First-principles data

At the optB88-vdW level, Nb5SiAs2 (I4/mcm, tetragonal) (remark: doubtful: it includes the strain energy of another functional's geometry) shows a formation energy of -0.52 eV atom⁻¹.
At the BEEF-vdW level, an Ag dopant on an In site (AgIn) in Y3Rh3In2 (P63/mcm, hexagonal) (1 out of 8) shows an average DOS within approximately ±0.4 eV of the Fermi level of 0.670 states/eV per atom.
At the DFT-LDA level, NbC (Amm2) shows an average DOS within approximately ±0.4 eV of the Fermi level of 0.765 states/eV per atom.
At the PBEsol+DMFT level, a (110) thin film of TiCo2Si (approximately 8 Å thick, with Fe on the outermost Co sites) shows a computed electronic band gap of 0.00 eV.
At the GGA-PBEsol level, HfZrTi6Pd8In4Sb4 (C2, monoclinic) shows a reciprocal of the direction-averaged inverse hole effective mass of 0.881 m0 and an energy of mixing ΔE_mix (reference states: ZrTi3Pd4In2Sb2 and HfTi3Pd4In2Sb2, both in space group C2) of 0.005 meV atom⁻¹.
According to MS0, neutral Pd on the Zr site (PdZr) in ZrPd3 (I4/mmm, tetragonal) (32-atom simulation cell) has an average DOS within approximately ±0.4 eV of the Fermi level of 0.537 states/eV per atom.
According to r²SCAN, Hf7TiMo6 (Pm, monoclinic) has an average volume per atom of 18.5 Å3/atom.
According to MACE-MPA-0 (machine-learned potential), neutral Te on the Sb site (TeSb) (site 3 of 3) in a sheet of ScSbSe2Te (30-atom host supercell, chemical potentials taken from the elemental phases) has a ΔEf of 0.77 eV.
According to HISS, the (110) surface of Mo4Cr (I4/m) (9.7 Å film) has a computed electronic band gap of 0.00 eV.
According to GGA-PBEsol, β-Y2NCl3 has a computed electronic band gap of 1.97 eV.
At the GGA-PBEsol level, a Zn dopant on an Al site (ZnAl) (site 1 of 3) in Mg5Al9 (R-3m, rhombohedral) (1 out of 36) shows an average DOS within approximately ±0.4 eV of the Fermi level of 0.416 states/eV per atom.
At the r²SCAN+rVV10 level, Bi2As2Se3O4 (Amm2, orthorhombic) (remark: doubtful: it includes the strain energy of another functional's geometry) shows an energy of mixing ΔE_mix (reference states: Bi4Se3O4 and As4Se3O4, both in space group Amm2) of 25.09 meV atom⁻¹.
According to r²SCAN, a ZrCu2Si2(100) slab (I4/mmm, tetragonal) (t_film = 9.3 Å) has a surface energy of 1.85 J/m².
At the SevenNet-0+D3(BJ) (machine-learned potential) level, a K4H3F(100) slab (I4/mmm, tetragonal) (t_film = 11.0 Å) shows a surface energy of 0.24 J/m².
At the HSE level, BaRh2GeP (I4mm, tetragonal) shows a computed electronic band gap of 0.00 eV.
At the rev-vdW-DF2 level, CsRb2Au3SbAs (R3m, rhombohedral) shows a computed electronic band gap of 1.17 eV.
At the HSE level, Ga3AlAs2Sb2 (Pm, monoclinic) shows a computed largest energy gap near the Fermi level of 0.410 eV and a computed HOMO-LUMO gap of 0.410 eV.
According to GGA-PBEsol, A15 Ta3Sn has a formation energy of -0.09 eV atom⁻¹.
According to vdW-DF3-opt1, the (001) surface of Au6CuAl2 (Fmmm) (18.6 Å film) has an electron work function of 4.95 eV.
According to EAM (force field), CoPdNi (C2/m, monoclinic) has an arithmetic mean of the Voigt and Reuss shear moduli of 49.36 GPa, a Hill-averaged Young's modulus of 134.5 GPa, a Poisson's ratio (Voigt–Reuss–Hill average) of 0.363, a polycrystalline longitudinal sound velocity of 4.809 km/s, a polycrystalline transverse sound velocity of 2.232 km/s and a Debye temperature (elastic) of 322.3 K.
At the HSE level, the (101) surface of Ga6Sn (P4/nbm) (9.4 Å film) shows an electron work function of 4.22 eV.
At the HSE level, Cr2Cu2SbS6 (C2/m, monoclinic) shows a computed electronic band gap of 0.58 eV.
At the HSE level, a Mg6MnGa2(10-10) slab (P-62m, hexagonal) (t_film = 6.9 Å) (remark: not the ground state; doubtful: it includes the strain energy of another functional's geometry) shows a surface energy of 0.70 J/m².
At the r²SCANh level, a neutral S vacancy (site 1 of 2) in TiP2S6 (R3) (36-atom cell) shows a computed largest energy gap near the Fermi level of 1.846 eV and a computed HOMO-LUMO gap of 1.846 eV.